tetragonal SnAlAgSe4 (I-4, #82) | DFT-r2SCAN | largest principal value of the r2SCAN BTE lattice thermal conductivity tensor at 300 K 2.13 W/m-K
monoclinic Ca3Si2P4 (P21/c, #14) | r²SCAN+rVV10 | largest principal value of the r2SCAN BTE lattice thermal conductivity tensor at 300 K 7.78 W/m-K
orthorhombic Zn3MgO4 (Pmn21, #31), temperature: 300, grain: 20 | DFT-r2SCAN | largest principal value of the r2SCAN BTE lattice thermal conductivity tensor at 300 K 30.30 W/m-K | Tr(κL)/3 of the isotopically pure material at 300 K (BTE, r2SCAN functional) 29.08 W/m-K | four-phonon scattering fraction for heat-carrying modes at 300 K from the Boltzmann transport equation with r2SCAN 8.5 % | r2SCAN BTE mean free path Λ50 at 50% thermal conductivity accumulation at 300 K 132.9 nm | lattice thermal conductivity κa at 300 K from r2SCAN BTE calculations 25.33 W/m-K | b-axis lattice thermal conductivity at 300 K from the Boltzmann transport equation with r2SCAN 26.01 W/m-K
chalcopyrite BeGeAs2 | DFT-r2SCAN | largest principal value of the r2SCAN BTE lattice thermal conductivity tensor at 300 K 46.57 W/m-K
NaTa3O8 (Ibam) | DFT-r2SCAN | largest principal value of the r2SCAN BTE lattice thermal conductivity tensor at 300 K 4.04 W/m-K
monoclinic Cd3Se2S (Cc, #9) | DFT-r2SCAN | largest principal value of the r2SCAN BTE lattice thermal conductivity tensor at 300 K 7.06 W/m-K | Tr(κL)/3 of the isotopically pure material at 300 K (BTE, r2SCAN functional) 6.81 W/m-K | four-phonon scattering fraction for heat-carrying modes at 300 K from the Boltzmann transport equation with r2SCAN 37.0 % | r2SCAN BTE mean free path Λ50 at 50% thermal conductivity accumulation at 300 K 230.4 nm | lattice thermal conductivity κa at 300 K from r2SCAN BTE calculations 6.95 W/m-K | b-axis lattice thermal conductivity at 300 K from the Boltzmann transport equation with r2SCAN 6.29 W/m-K
orthorhombic GaScMnS4 (Imma, #74), temperature: 300 | DFT-r2SCAN (remark: without scattering by electrons or spins) | largest principal value of the r2SCAN BTE lattice thermal conductivity tensor at 300 K 6.40 W/m-K | Tr(κL)/3 of the isotopically pure material at 300 K (BTE, r2SCAN functional) 5.84 W/m-K | lattice thermal conductivity κa at 300 K from r2SCAN BTE calculations 6.40 W/m-K | b-axis lattice thermal conductivity at 300 K from the Boltzmann transport equation with r2SCAN 5.66 W/m-K | r2SCAN BTE lattice thermal conductivity along c at 300 K 5.43 W/m-K
cation-ordered wurtzite WZn3N4 | DFT-r2SCAN | largest principal value of the r2SCAN BTE lattice thermal conductivity tensor at 300 K 41.08 W/m-K
Zn5SeS4 (I-4m2) | DFT-r2SCAN | largest principal value of the r2SCAN BTE lattice thermal conductivity tensor at 300 K 19.74 W/m-K
Sr3Al3NbSi2O14 (P321) | DFT-r2SCAN | largest principal value of the r2SCAN BTE lattice thermal conductivity tensor at 300 K 3.69 W/m-K
Mg2SnSiP4 (I-4) | DFT-r2SCAN | largest principal value of the r2SCAN BTE lattice thermal conductivity tensor at 300 K 17.04 W/m-K | r2SCAN gain in phonon thermal conductivity at 300 K with all elements monoisotopic 4.9 %
CdZn4S5 (I-4), temperature: 300 | DFT-r2SCAN | largest principal value of the r2SCAN BTE lattice thermal conductivity tensor at 300 K 14.10 W/m-K | Tr(κL)/3 of the isotopically pure material at 300 K (BTE, r2SCAN functional) 14.28 W/m-K | four-phonon scattering fraction for heat-carrying modes at 300 K from the Boltzmann transport equation with r2SCAN 15.9 % | r2SCAN BTE mean free path Λ50 at 50% thermal conductivity accumulation at 300 K 274.3 nm | lattice thermal conductivity κa at 300 K from r2SCAN BTE calculations 14.10 W/m-K | b-axis lattice thermal conductivity at 300 K from the Boltzmann transport equation with r2SCAN 14.10 W/m-K
triclinic AlInCu2Se2S2 (P1, #1) | DFT-r2SCAN | largest principal value of the r2SCAN BTE lattice thermal conductivity tensor at 300 K 5.19 W/m-K | Tr(κL)/3 of the isotopically pure material at 300 K (BTE, r2SCAN functional) 5.01 W/m-K | four-phonon scattering fraction for heat-carrying modes at 300 K from the Boltzmann transport equation with r2SCAN 13.3 % | r2SCAN BTE mean free path Λ50 at 50% thermal conductivity accumulation at 300 K 139.0 nm | lattice thermal conductivity κa at 300 K from r2SCAN BTE calculations 4.99 W/m-K | b-axis lattice thermal conductivity at 300 K from the Boltzmann transport equation with r2SCAN 4.88 W/m-K
triclinic VZn2BiO6 (P-1, #2) | DFT-r2SCAN | largest principal value of the r2SCAN BTE lattice thermal conductivity tensor at 300 K 2.08 W/m-K
HgIn2O4 (Fd-3m) | DFT-r2SCAN | largest principal value of the r2SCAN BTE lattice thermal conductivity tensor at 300 K 4.29 W/m-K
tetragonal SnZnCuAgTe4 (I-4, #82), temperature: 300 | DFT-r2SCAN | largest principal value of the r2SCAN BTE lattice thermal conductivity tensor at 300 K 3.60 W/m-K | Tr(κL)/3 of the isotopically pure material at 300 K (BTE, r2SCAN functional) 3.55 W/m-K | four-phonon scattering fraction for heat-carrying modes at 300 K from the Boltzmann transport equation with r2SCAN 19.1 % | r2SCAN BTE mean free path Λ50 at 50% thermal conductivity accumulation at 300 K 133.6 nm | lattice thermal conductivity κa at 300 K from r2SCAN BTE calculations 3.60 W/m-K | b-axis lattice thermal conductivity at 300 K from the Boltzmann transport equation with r2SCAN 3.60 W/m-K